Calculated properties

Compound; Space group; System; Method; Remark; ⁹¹Zr dipolar hyperfine term T (A∥ = a_iso + 2T) [MHz]
monoclinic ZrO2; P21/c; Y on Zr's site next to interstitial H, charge -1, spin 1/2, about C1 symmetry, nucleus: Zr with 7 O at 2.14 to 2.26 Å and 1 H at 2.35 Å, with the most spin; DD-PBE0 on HSE06 geometries; "hardly checked against measurements for such a metal; this charge is never the stable one; the orbital term is left out, and may be large; the isotropic part lacks core polarization"; -10.9
HfZrO4; Pc; La on Hf's site next to Ti on Hf's site, polar orthorhombic phase, Hf and Zr in alternate (001) planes, charge 0, spin 1/2, about C1 symmetry, nucleus: Zr with 7 O at 2.03 to 2.24 Å, 3.21 Å from the atom with the most spin; r²SCAN on HSE06 geometries; "hardly checked against measurements for such a metal; a lower, rearranged state exists; the isotropic part lacks core polarization; in a test radical the isotropic part was over 25% off the all-electron value"; -0.34